According to DFT (LDA), Hf2WC3 in I4/mmm has a density of states N(E) averaged over approximately E_F ± 0.2 eV of 0.357 states/eV per atom.